Computed values

formula; case; functional; remark; result
2H-AlN; Hf_Al–Ge_Al center, charge -1, spin 1/2, about Cs symmetry, nucleus: Al with 4 N at 1.86 to 1.90 Å, 3.33 Å from the atom with the most spin, mean of 2 alike; HSE06; the sign means little, as η is near 1; "²⁷Al quadrupolar coupling constant 1.92 MHz; EFG asymmetry parameter η 0.96"
theta-Al2O3; Vac_Al–N_O center, charge 0, spin 1, on the Al site with 4 O at a mean 1.77 Å and the O site with 3 Al at a mean 1.83 Å, about Cs symmetry, nucleus: Al with 6 O at 1.84 to 2.02 Å, 2.64 Å from the atom with the most spin, mean of 2 alike; HSE06; -; "²⁷Al quadrupolar coupling constant 3.70 MHz; EFG asymmetry parameter η 0.75; atomic spin population (Voronoi partitioning) 0.013 electrons; s-projected spin magnetization within the atom's PAW sphere 0.005 electrons; p-orbital spin population in the atom's PAW sphere 0.006 electrons; d-orbital spin population in the atom's PAW sphere 0.003 electrons"